GaAuSe₂ (P4₂/m) | r2SCAN meta-GGA (remark: without LO-TO splitting) | top optical phonon: 284 cm⁻¹
LiCsH₄N₂ (Pm) | rMS-RPBEl | mean electron mass: 0.48 electron masses
2H-SiC (P6₃mc), ε_biax = +2.4% in the (112̄0) plane, all other strains zero | HSE06 hybrid DFT | computed band gap: 3.20 eV [lab value: unstrained SiC (2H, P63mc): band gap = 3.33 eV (indirect, exciton gap)]
TiYB₄ (P6/mmm) | HSE06 hybrid DFT | lowest optical phonon at the zone centre (negative if imaginary): 227.5 cm⁻¹
Au2Nb3 (I4/mmm), at 3 GPa | PBEsol+DMFT | largest lasting moment of a d shell in the paramagnet: 0.293 μB | largest instantaneous moment of a d shell: 1.764 μB | mass enhancement of the quasiparticles: 1.200
InLaSi₂ (P3̄m1), -1.5% (112̄0) biaxial strain | r2SCAN meta-GGA | lattice constant a: 4.282 Å | lattice constant c: 11.61 Å | density: 5.509 g/cm³ | mean distance to the nearest neighbour: 2.697 Å | shortest distance from Si to its first shell of neighbours: 2.453 Å | longest distance from Si to its first shell of neighbours: 3.174 Å
PtRaBr₆ (R3̄m) | DFT (PBEsol) | elastic Debye temperature: 129.7 K
GaFe₃ (Immm), uniaxial strain ∥ [010]: -1% | r2SCAN meta-GGA | net moment: 1.91 μB per atom